DFT results

* SrSiO3 (#148): GGA-PBEsol (remark: without LO-TO splitting) ω_max(Γ) 768 cm-1
* ordered ZnSn0.5Si0.5As2 (#121), -0.8% biaxial strain parallel to (001): r²SCAN (remark: without LO-TO splitting) ω_max(Γ) 413 cm-1
* V5Pd (#65), -2.25% [001] uniaxial strain, lateral dimensions fixed: SevenNet-l3i5 (machine-learned potential) (remark: without LO-TO splitting) ω_max(Γ) 275 cm-1
* Ba4Cu (#221): HSE (remark: without LO-TO splitting) ω_max(Γ) 107 cm-1
* MgCd2SSe2 (#156): PET-MAD-S 1.6 (machine-learned potential) (remark: without LO-TO splitting) ω_max(Γ) 273 cm-1
* LiGaSSe (I212121), -1% biaxial strain in the (010) plane: HSE (remark: without LO-TO splitting) ω_max(Γ) 363 cm-1
* ZrS3 (#11), +2% [100] uniaxial strain, lateral dimensions fixed: GFN1-xTB (tight binding) (remark: doubtful: it relaxed to a cell whose proportions differ from the given one's by over 8%; without LO-TO splitting) ω_max(Γ) 495 cm-1 [measured: unstrained ZrS3 (P21/m): highest zone-centre phonon 530 cm⁻¹ (298 K, Ag mode, Raman)]
* Ca2HgNAs (#123): HSE (remark: without LO-TO splitting) ω_max(Γ) 545 cm-1
* SbS2 (#5): r2SCAN+D3(BJ) (remark: without LO-TO splitting) ω_max(Γ) 485 cm-1
* SnGe4S2Se3 (R3m): r²SCAN (remark: doubtful: it relaxed to a cell whose proportions differ from the given one's by over 8%; without LO-TO splitting) ω_max(Γ) 270 cm-1
* ZnHfO3 (R3c), on the lattice of ZnGeO3: r2SCAN+D3(BJ)-ATM (remark: without LO-TO splitting) ω_max(Γ) 891 cm-1
* HfTaRh6 (#123): PET-OMat-S (machine-learned potential) (remark: without LO-TO splitting) ω_max(Γ) 221 cm-1